Relaxed structures from a DFT study of interstitial O near the interface of monoclinic HfO2(001) on amorphous SiO2

They can include metastable forms and reference structures, such as a clean host or a free molecule. Learned potentials proposed many of the starting structures, and made any amorphous part.

A periodic cell (Hf100O357Si78, charge -1, net moment 1 μB), relaxed in HSE06:
535
Lattice="11.5873 11.5557 0 -11.3424 11.5557 0 0 0 26.6217" pbc="T T T"
O -0.96 1.83 0.11
O 0.525 4.085 0.063
O 2.88 8.648 0.11
O -3.523 8.83 0.112
O 7.939 8.831 0.096
O -8.006 11.329 0.094
O 3.455 11.329 0.095
O -0.849 13.392 0.12
O 0.648 15.639 0.061
O 3.001 20.2 0.096
O 1.176 6.744 0.216
O 1.303 18.292 0.22
O -5.17 15.712 0.314
O 6.295 15.706 0.309
O -1.828 5.308 0.523
O 0.59 9.317 0.528
O -8.554 13.859 0.521
O 2.908 13.86 0.513
O -1.711 16.859 0.517
O 0.714 20.868 0.517
O 7.585 11.818 0.618
Hf -5.776 11.406 0.699
Hf 5.696 11.41 0.673
O -3.885 11.808 0.651
O -6.014 7.021 0.777
O 5.449 7.017 0.778
Hf 3.54 6.786 0.974
Hf -1.464 9.021 0.987
Hf 3.662 18.341 0.972
Hf -1.344 20.575 0.975
Hf 0.791 2.242 1.229
Hf 0.908 13.794 1.231
Hf -3.699 4.493 1.258
Hf -3.576 16.045 1.262
Hf -2.216 12.35 1.428
Hf 9.252 12.351 1.41
Hf 4.859 14.749 1.384
Hf -6.601 14.756 1.403
Hf 0.134 5.594 1.594
Hf -9.05 10.108 1.557
Hf 2.414 10.108 1.566
Hf 0.255 17.148 1.593
Hf -4.639 7.99 1.688
Hf 6.823 7.998 1.679
O 3.623 4.9 1.762
O -10.139 11.879 1.778
O 1.322 11.878 1.783
O -3.029 14.242 1.823
O 8.448 14.249 1.817
O 3.752 16.456 1.761
O -5.6 9.732 1.897
O 5.856 9.738 1.882
O -0.831 7.359 2.014
O -0.715 18.911 1.999
O -1.332 10.695 2.409
O 10.136 10.699 2.398
O -5.857 13.012 2.379
O 5.601 13.009 2.35
O 0.919 3.785 2.549
O -3.712 6.172 2.472
O 1.039 15.34 2.546
O -3.588 17.73 2.468
O -8.17 8.37 2.572
O 3.295 8.365 2.579
O -0.633 1.755 2.742
O -2.842 8.672 2.733
O 8.621 8.681 2.71
O -0.515 13.313 2.742
O 1.694 6.28 2.816
O -7.592 10.975 2.78
O 3.865 10.97 2.786
O -5.033 15.582 2.83
O 6.436 15.579 2.829
O 1.821 17.836 2.81
O -1.13 5.123 3.233
O -7.779 14.419 3.24
O 3.679 14.415 3.224
O -0.993 16.691 3.248
O 1.257 9.746 3.279
O -3.174 12.127 3.323
O 8.275 12.126 3.281
O 1.385 21.309 3.271
O -5.565 7.59 3.504
O 5.909 7.597 3.501
Hf 2.635 4.626 3.703
Hf -1.959 6.975 3.726
Hf -11.112 11.571 3.657
Hf 0.339 11.564 3.659
Hf -4.185 13.861 3.708
Hf 7.283 13.859 3.695
Hf 2.759 16.18 3.694
Hf -1.844 18.54 3.713
Hf -6.615 9.361 3.756
Hf 4.848 9.359 3.754
Hf -7.353 12.618 4.048
Hf 4.105 12.617 4.031
Hf 1.782 7.94 4.142
Hf -2.795 10.298 4.12
Hf 8.674 10.312 4.098
Hf 1.907 19.5 4.134
Hf -0.593 3.361 4.168
Hf -5.135 5.694 4.186
Hf -0.474 14.916 4.169
Hf -5.011 17.252 4.186
O -9.39 12.362 4.407
O 2.069 12.355 4.404
O -2.596 3.047 4.513
O 4.332 5.414 4.473
O -4.805 10.044 4.466
O 6.665 10.054 4.45
O -2.477 14.641 4.49
O 4.458 16.954 4.479
O -0.104 19.144 4.546
O -0.225 7.559 4.576
O -0.909 10.559 5.049
O 10.557 10.572 5.042
O 5.996 12.886 5.029
O 1.321 3.651 5.103
O -3.233 5.937 5.126
O -5.454 12.876 5.061
O 1.446 15.212 5.096
O -3.108 17.501 5.122
O -7.803 8.265 5.163
O 3.656 8.265 5.164
O -0.293 1.482 5.337
O 4.391 10.735 5.349
O -0.184 13.025 5.32
O 2.079 6.089 5.412
O -2.495 8.384 5.388
O -7.076 10.736 5.351
O -4.729 15.345 5.382
O 6.744 15.344 5.388
O 2.209 17.658 5.402
O -2.38 19.962 5.354
O 1.376 8.978 5.922
O 8.295 11.314 5.92
O -7.724 13.605 5.912
O 3.731 13.611 5.896
O 1.503 20.547 5.912
O -0.952 4.397 5.963
O -3.17 11.231 5.971
O -0.822 15.9 6.008
O -5.489 6.596 6.058
O 5.97 6.597 6.053
Hf 1.616 1.756 6.287
Hf -5.173 10.969 6.32
Hf 6.294 10.976 6.298
Hf 1.725 13.301 6.269
Hf -0.48 20.215 6.323
Hf -2.971 4.07 6.357
Hf 3.942 6.37 6.38
Hf -0.596 8.629 6.358
Hf -2.852 15.595 6.368
Hf 4.071 17.932 6.378
Hf -1.433 11.978 6.715
Hf 10.04 11.995 6.715
Hf -5.99 14.313 6.744
Hf 5.451 14.315 6.72
Hf 0.787 5.084 6.797
Hf -3.75 7.354 6.812
Hf -8.342 9.672 6.75
Hf 3.118 9.669 6.755
Hf 0.92 16.665 6.781
Hf -3.627 18.916 6.788
O -9.315 11.461 7.034
O 2.147 11.46 7.036
O -2.481 13.711 7.039
O 4.368 4.537 7.125
O -4.75 9.118 7.106
O 6.721 9.136 7.084
O 9.111 13.81 7.137
O 4.51 16.101 7.134
O -0.023 18.447 7.192
O -0.127 6.873 7.26
O -0.563 10.276 7.645
O -0.444 21.856 7.64
O 1.66 3.37 7.708
O -5.106 12.603 7.699
O 6.342 12.616 7.655
O 1.801 14.926 7.696
O -2.878 5.657 7.783
O -7.446 7.976 7.768
O 4.014 7.971 7.767
O -2.744 17.222 7.766
O 0.121 1.306 7.948
O -6.665 10.532 7.938
O 4.795 10.533 7.93
O 0.232 12.878 7.9
O 2.459 5.934 8.034
O -4.321 15.195 7.98
O 7.154 15.187 7.997
O 2.607 17.497 8.023
O -1.975 19.78 8.006
O -2.096 8.187 8.064
O 2.02 9.316 8.51
O 8.965 11.657 8.509
O -7.041 14.003 8.548
O 4.411 13.996 8.534
O 2.155 20.881 8.508
O -0.285 4.73 8.634
O -2.419 11.658 8.594
O -0.021 16.397 8.647
O -4.784 7.042 8.694
O 6.682 7.06 8.661
Hf 5.68 8.823 8.936
Hf -10.35 11.137 8.875
Hf 1.073 11.126 8.867
Hf 8.042 13.437 8.905
Hf 3.335 4.223 8.966
Hf -5.787 8.817 8.952
Hf -3.377 13.416 8.967
Hf 3.478 15.787 8.971
Hf -1.087 18.118 9.046
Hf -1.202 6.527 9.103
Hf -6.602 12.169 9.308
Hf 4.816 12.162 9.3
Hf 0.368 14.503 9.298
Hf 0.173 2.904 9.377
Hf -4.349 5.213 9.449
Hf -2.069 9.806 9.414
Hf 9.402 9.851 9.356
O -1.718 14.606 9.368
Hf -4.24 16.774 9.407
Hf 2.501 7.573 9.468
Hf 2.633 19.13 9.457
O -4.074 9.562 9.723
O 7.411 9.564 9.702
O -8.61 11.843 9.655
O 2.82 11.805 9.674
O -6.253 16.501 9.826
O -1.815 2.449 9.874
O 5.23 16.454 9.864
O 0.666 18.729 9.901
O 0.54 7.144 9.97
O -0.182 10.154 10.22
O 6.714 12.413 10.246
O -0.061 21.729 10.197
O 2.036 3.196 10.295
O -4.73 12.387 10.293
O 2.194 14.768 10.298
O -2.486 5.401 10.412
O -7.019 7.742 10.399
O 4.439 7.75 10.39
O 0.566 12.644 10.442
O -2.39 17.061 10.403
O 0.494 1.02 10.548
O -6.325 10.236 10.523
O 5.154 10.231 10.509
O -4.075 14.941 10.526
O 7.478 14.852 10.535
O 2.833 5.615 10.622
O 2.965 17.183 10.627
O -1.619 19.534 10.698
O -1.736 7.936 10.784
O -2.132 13.241 10.829
O 2.14 8.85 11.115
O 8.988 10.991 11.117
O -6.982 13.188 11.084
O 4.446 13.18 11.072
O 2.253 20.406 11.107
O -0.075 15.366 11.234
O -0.201 3.869 11.256
O -2.462 10.699 11.27
O -4.739 6.077 11.514
Hf 2.411 12.739 11.534
Hf -8.982 12.781 11.517
Hf -2.129 15.263 11.47
O -4.63 17.699 11.507
Hf -2.233 3.631 11.598
Hf 4.729 5.929 11.613
Hf -4.402 10.423 11.645
Hf 7.084 10.477 11.582
Hf 4.837 17.484 11.634
Hf 0.254 19.84 11.7
Hf 0.164 8.328 11.768
Hf 10.77 11.57 11.822
Hf -0.801 11.756 11.757
Hf -5.135 13.744 11.829
Hf 6.253 13.763 11.792
Hf -7.596 9.472 11.913
Hf 3.889 9.454 11.923
Hf 1.569 4.6 12.017
Hf 1.688 16.139 12.015
O 7.561 8.777 12.338
O -8.453 11.142 12.332
O 3.12 11.15 12.345
Hf -2.917 18.595 12.344
Hf -3.055 7.007 12.39
O -4.06 8.669 12.367
O -6.257 15.41 12.522
O 5.124 15.404 12.494
O 1.487 6.875 12.571
O 1.58 18.439 12.553
O -0.327 21.425 12.695
O 2.572 2.898 12.822
O -0.253 10.03 12.772
O 9.76 13.235 12.807
O 2.658 14.436 12.837
O -4.161 12.177 12.948
O 7.339 12.252 12.87
O -7.462 7.698 12.999
O 4.036 7.666 12.998
O 0.882 12.13 12.952
O -3.52 14.506 12.982
O 7.741 14.654 13.048
O -2.003 16.527 13.034
O -2.074 4.972 13.077
O -6.035 10.491 13.12
O 5.526 10.49 13.066
O 3.306 5.349 13.229
O -0.965 7.124 13.223
O -10.666 12.219 13.171
O -0.858 18.647 13.152
O -1.596 12.78 13.321
O 3.393 16.943 13.256
Si 4.113 14.631 13.533
Si -7.322 14.678 13.537
O 0.495 4.802 13.646
Si 2.746 6.837 13.586
O 4.898 13.133 13.604
O -6.541 13.168 13.615
O 0.578 16.341 13.611
Si 2.826 18.435 13.574
Si 8.367 13.285 13.652
Si -3.064 13.143 13.762
Si -0.847 5.613 13.945
Si -0.77 17.147 13.897
O 1.655 9.492 14.108
Si 0.693 10.918 14.095
Si -6.333 11.615 14.248
Si 5.163 11.573 14.214
O -3.29 18.485 14.329
O 1.694 21.369 14.262
O -3.446 6.849 14.358
Si -10.686 11.266 14.464
O 3.971 10.906 15.019
O -7.615 11.098 15.041
O 4.017 15.072 15.038
O 2.37 7.226 15.109
O -0.662 10.777 15.057
O 10.737 10.99 15.052
O -7.491 15.063 15.055
O 2.407 18.951 15.052
O 1.57 11.719 15.325
O 8.297 13.253 15.276
O 6.249 11.803 15.377
O -3.289 13.295 15.365
O -1.021 5.378 15.544
Si 1.638 8.63 15.493
O -5.283 11.779 15.453
O -0.939 16.946 15.498
Si 1.715 20.341 15.524
O -2.48 8.922 15.639
O 8.933 9.078 15.585
O -9.907 11.933 15.742
Si -3.304 7.531 15.792
Si -3.159 19.187 15.752
O 0.102 8.444 15.928
Si -1.069 9.583 16.03
O 0.172 20.181 15.951
Si -1.016 21.299 16.011
Si 2.79 11.045 16.096
Si 6.989 12.934 16.236
Si -8.613 11.12 16.289
Si -4.566 12.937 16.308
O -4.761 7.825 16.406
O 6.721 7.83 16.393
O -5.479 14.265 16.541
O 6.085 14.275 16.462
Si -6.851 15.128 16.52
Si 4.693 15.122 16.487
O 2.423 9.525 16.59
O -9.022 9.581 16.662
O 4.677 5.144 16.807
O 4.869 16.693 16.8
O -2.604 6.66 16.998
Si -1.13 17.371 17.04
O -2.377 18.387 16.956
Si -1.282 5.746 17.093
O 3.331 11.891 17.353
O -1.171 10.119 17.539
O 10.237 10.292 17.512
O -7.96 14.526 17.521
O 3.585 14.521 17.483
O 4.514 7.706 17.633
O -7.974 11.868 17.555
O 0.206 18.107 17.582
O -0.015 6.555 17.687
O -6.952 7.689 17.653
O 7.308 12.307 17.694
Si -5.443 8.295 17.772
Si 6.028 8.298 17.755
O -4.221 12.323 17.76
Si 4.102 6.163 17.928
O -5.216 9.881 17.874
O 6.276 9.882 17.852
Si 4.266 17.686 17.931
O 2.517 6.024 18.092
O 2.684 17.523 18.095
O -1.455 4.528 18.196
O -1.361 16.18 18.16
Si 3.091 13.201 18.254
Si -8.326 13.219 18.378
O 1.533 13.273 18.642
O 1.452 1.64 18.741
Si -4.477 11.037 18.73
Si 7.006 11.048 18.699
Si 1.113 6.335 18.807
Si 1.27 17.881 18.765
Si -1.422 10.503 19.065
Si 10.035 10.532 19.078
O -4.866 7.68 19.17
O 6.59 7.673 19.158
O 4.851 5.693 19.28
O -3.025 10.619 19.327
O 5.016 17.225 19.284
O 8.435 10.63 19.353
O -0.65 11.879 19.391
O 10.815 11.875 19.491
O 4.023 13.138 19.553
Si -0.688 15.886 19.636
Si -0.784 4.3 19.685
O 0.627 5.096 19.726
O 1.265 7.657 19.698
O -7.379 13.247 19.669
O 0.73 16.669 19.686
O 1.416 19.209 19.656
Si 0.439 12.988 19.8
Si 0.341 1.405 19.893
O -5.528 11.332 19.922
O 5.943 11.35 19.878
O -0.624 20.884 19.927
Si 6.064 6.429 20.041
O -0.765 9.361 20.013
O -0.413 14.34 19.971
O -0.486 2.769 20.057
Si -5.38 6.432 20.052
O -4.143 5.444 20.302
O -4.049 16.983 20.288
Si 0.688 8.881 20.544
O -9.675 10.074 20.465
O 1.789 10.077 20.462
Si 0.819 20.422 20.508
Si 4.885 12.311 20.62
Si -6.549 12.315 20.684
O -1.726 4.834 20.89
O -1.615 16.409 20.858
O 1.257 12.524 21.144
O -10.197 12.497 21.24
O 5.849 13.322 21.416
Si -3.187 4.995 21.521
O -6.024 6.845 21.49
O 5.435 6.832 21.488
O -7.692 11.519 21.547
O 3.76 11.539 21.53
O -5.559 13.27 21.514
Si -3.072 16.56 21.502
Si -9.288 11.186 21.593
Si 2.157 11.222 21.559
O -6.15 15.757 22.001
O 5.303 15.781 21.993
O 0.542 8.453 22.1
O -3.63 15.142 22.114
O 7.814 15.131 22.104
O 0.645 19.996 22.065
Si 6.306 14.555 22.324
Si -5.128 14.554 22.366
Si 5.016 5.709 22.575
Si 5.135 17.283 22.578
O -3.081 17.743 22.634
O -3.198 6.171 22.661
O -9.742 10.553 23.032
O 1.684 10.621 23.012
O 3.531 5.838 23.131
O 3.649 17.415 23.133
Si 0.74 9.34 23.431
Si 0.859 20.85 23.418
O 6.138 13.985 23.84
O -5.473 5.856 23.857
O -5.287 14.03 23.899
O -5.344 17.404 23.851
Si -4.069 6.609 23.973
O -0.697 9.812 23.973
Si -3.945 18.168 23.956
O -0.568 21.353 23.956
O -4.335 8.173 24.247
O 7.128 8.175 24.23
O 10.272 12.246 24.334
O -1.216 12.256 24.347
O -0.236 2.984 24.428
O 1.717 4.653 24.38
O -0.115 14.537 24.43
O 1.841 16.203 24.373
O -3.19 10.417 24.509
O 8.286 10.414 24.492
Si 3.219 5.173 24.583
O 1.347 8.433 24.618
O -7.805 12.995 24.598
O 3.63 12.988 24.587
Si 3.341 16.725 24.575
O 1.449 19.933 24.606
O -0.739 5.506 24.764
Si -1.664 10.768 24.818
Si 9.813 10.76 24.803
O -0.611 17.06 24.761
Si -6.527 13.99 24.912
Si 4.918 13.973 24.879
O 4.281 15.444 24.914
O -7.188 15.451 24.946
Si 0.333 4.354 25.076
Si 0.458 15.907 25.074
Si -0.363 1.607 25.214
Si -0.254 13.166 25.224
O -3.302 6.03 25.279
Si -4.189 9.409 25.303
Si 7.28 9.411 25.285
O -3.173 17.587 25.258
O 3.439 6.216 25.733
O -5.516 10.194 25.731
O 5.952 10.198 25.707
O -10.202 12.636 25.676
O 1.247 12.633 25.689
O 3.566 17.752 25.738
Si -1.772 6.219 25.775
Si -1.65 17.771 25.768
O -1.317 7.723 26.017
Si -8.569 12.657 25.989
Si 2.883 12.653 25.988
O -1.194 19.275 26.01
Si 1.383 8.226 26.212
Si 1.502 19.77 26.205
O 5.337 13.384 26.348
O -1.496 10.765 26.433
O 9.975 10.759 26.418
O -6.122 13.387 26.38
